First-principles data

Q: What does r2SCAN+D4 give for Cu2SiS3 (space group Cmc21)?
A: The volume is 17.2 Å3/atom.

Q: What does PET-MAD-S 1.6 (machine-learned potential) give for Ba4N4ClF (space group C2)?
A: The volume is 22.6 Å3/atom.

Task: estimate the HSE06 result for Cs2GeF2BrCl3 (space group Fmm2).
Answer: volume 30.7 Å3/atom

Q: What does PET-OMat-S (machine-learned potential) give for Cd2HgS3 (space group Cmc21)?
A: The volume is 26.4 Å3/atom.